Task: estimate the r2SCAN+rVV10 result for ZrO2 with the monoclinic P21/c structure and dual cation substitution by Gd (12.5%) and Nb (12.5%) (stress-free, one quasi-random Zr24Gd4Nb4O64 cell).
Answer: effective coordination number of Gd 6.7, d_mean(Gd), bond length 2.279 Å, effective coordination number of Zr 6.7, d_mean(Zr), bond length 2.145 Å, effective coordination number of Nb 6.3 and d_mean(Nb), bond length 2.042 Å

Q: What does r2SCAN+rVV10 give for orthorhombic Pca2_1 Hf0.5Zr0.5O2 with Gd and Ga on 3.12% and 3.12% of the cation sites and compensating V_O on 1.56% of the O sites (stress-free, one quasi-random Hf15Zr15GdGaO63 cell)?
A: The effective coordination number of Gd is 6.8, the d_mean(Gd), bond length is 2.290 Å, the effective coordination number of Hf is 6.7, the d_mean(Hf), bond length is 2.132 Å, the effective coordination number of Zr is 6.6 and the d_mean(Zr), bond length is 2.140 Å.

Task: estimate the r2SCAN+rVV10 result for Gd,Ta co-doped antipolar orthorhombic Pbca ZrO2 with 12.5% Gd and 12.5% Ta on the cation sites (stress-free, one quasi-random Zr24Gd4Ta4O64 cell).
Answer: effective coordination number of Gd 6.8, d_mean(Gd), bond length 2.289 Å, effective coordination number of Zr 6.8, d_mean(Zr), bond length 2.152 Å, effective coordination number of Ta 6.6 and d_mean(Ta), bond length 2.048 Å

Q: What does r2SCAN+rVV10 give for polar orthorhombic (Pca21) ZrO2 with Gd on 12.5% of the cation sites and compensating vacancies on 3.12% of the O sites ((111) film at +2% biaxial strain, one quasi-random Zr28Gd4O62 cell) (remark: the polar phase is strongly distorted; a more distorted form of the stress-free polar phase is lower)?
A: The effective coordination number of Gd is 7.0, the d_mean(Gd), bond length is 2.348 Å, the effective coordination number of Zr is 6.3, the d_mean(Zr), bond length is 2.142 Å, the effective coordination number of O is 3.2 and the d_mean(O), bond length is 2.158 Å.

Task: estimate the r2SCAN+rVV10 result for gadolinium–cerium co-doped tetragonal Hf0.5Zr0.5O2 (P42/nmc), on 6.25% and 3.12% of cation sites respectively, with 1.56% of O sites vacant as compensation (stress-free, one quasi-random Zr15Hf14Gd2CeO63 cell).
Answer: effective coordination number of Gd 7.8, d_mean(Gd), bond length 2.347 Å, effective coordination number of Hf 6.4, d_mean(Hf), bond length 2.128 Å, effective coordination number of Zr 6.9 and d_mean(Zr), bond length 2.162 Å

Task: estimate the r2SCAN+rVV10 result for ZrO2 with the monoclinic P21/c structure, Gd acceptors on 6.25% of the cation sublattice, O-site vacancies (1.56%) providing charge compensation (clamped to the polar phase's (001) plane at +2% biaxial strain, in its own lowest orientation, one quasi-random Zr30Gd2O63 cell).
Answer: effective coordination number of Gd 6.8, d_mean(Gd), bond length 2.299 Å, effective coordination number of Zr 6.6, d_mean(Zr), bond length 2.138 Å, effective coordination number of O 3.4 and d_mean(O), bond length 2.145 Å

Q: What does r2SCAN+rVV10 give for monoclinic (P21/c) HfO2 with Gd on 12.5% of the cation sites and Nb on 12.5% of the cation sites (stress-free, one quasi-random Hf24Gd4Nb4O64 cell)?
A: The effective coordination number of Gd is 6.7, the d_mean(Gd), bond length is 2.271 Å, the effective coordination number of Hf is 6.7, the d_mean(Hf), bond length is 2.130 Å, the effective coordination number of Nb is 6.3 and the d_mean(Nb), bond length is 2.041 Å.

Task: estimate the r2SCAN+rVV10 result for Pca2₁ Hf0.5Zr0.5O2 with 3.12% Gd on cation sites and 1.56% F on anion sites (stress-free, one quasi-random Zr16Hf15GdO63F cell).
Answer: effective coordination number of Gd 6.9, d_mean(Gd), bond length 2.276 Å, effective coordination number of Hf 6.8, d_mean(Hf), bond length 2.134 Å, effective coordination number of Zr 6.7 and d_mean(Zr), bond length 2.146 Å

Q: What does r2SCAN+rVV10 give for HfO2 in the monoclinic P21/c phase with cation-site fractions of 6.25% Gd and 3.12% Si and a compensating O-site vacancy fraction of 1.56% (stress-free, one quasi-random Hf29Gd2SiO63 cell)?
A: The effective coordination number of Gd is 6.6, the d_mean(Gd), bond length is 2.275 Å, the effective coordination number of Hf is 6.5, the d_mean(Hf), bond length is 2.119 Å, the effective coordination number of Si is 4.0 and the d_mean(Si), bond length is 1.677 Å.

Task: estimate the r2SCAN+rVV10 result for Hf0.5Zr0.5O2 with the monoclinic P21/c structure, Gd acceptors on 6.25% of the cation sublattice, O-site vacancies (1.56%) providing charge compensation (clamped to the polar phase's (001) plane at 0% biaxial strain, in its own lowest orientation, one quasi-random Hf15Zr15Gd2O63 cell).
Answer: effective coordination number of Gd 6.8, d_mean(Gd), bond length 2.291 Å, effective coordination number of Hf 6.6, d_mean(Hf), bond length 2.122 Å, effective coordination number of Zr 6.6 and d_mean(Zr), bond length 2.136 Å

Task: estimate the r2SCAN+rVV10 result for vacancy-compensated antipolar Pbca-Hf0.5Zr0.5O2 (6.25 cation% Gd, 6.25 cation% Ga, 3.12% of O sites vacant) (stress-free, one quasi-random Hf14Zr14Gd2Ga2O62 cell).
Answer: effective coordination number of Gd 6.8, d_mean(Gd), bond length 2.318 Å, effective coordination number of Hf 6.7, d_mean(Hf), bond length 2.129 Å, effective coordination number of Zr 6.5 and d_mean(Zr), bond length 2.135 Å

Task: estimate the r2SCAN+rVV10 result for non-polar orthorhombic Hf0.5Zr0.5O2 (space group Pbcn) co-doped with 3.12 cat.% Gd and 3.12 cat.% Ta (stress-free, one quasi-random Hf15Zr15GdTaO64 cell).
Answer: effective coordination number of Gd 5.9, d_mean(Gd), bond length 2.267 Å, effective coordination number of Hf 5.8, d_mean(Hf), bond length 2.081 Å, effective coordination number of Zr 5.8 and d_mean(Zr), bond length 2.095 Å